First-principles data

Q: What does r²SCAN with spin-orbit coupling give for Tl2AlTeI3 [P21]?
A: The Rashba parameter at the conduction band minimum (r2SCAN) is 0.51 eV Å, the r²SCAN single-axis weight of the spin polarisation at the bottom of the conduction band is 52 %, the overall single-axis fraction of the CBM spin texture (r2SCAN) is 52 % and the valley splitting energy at the top of the valence band with the r2SCAN meta-GGA is 0.000 meV.

Q: What does r²SCAN with spin-orbit coupling give for Ca3AsBr3 [Pm-3m]?
A: The Rashba parameter at the conduction band minimum (r2SCAN) is 0.00 eV Å and the valley splitting energy at the top of the valence band with the r2SCAN meta-GGA is 0.000 meV.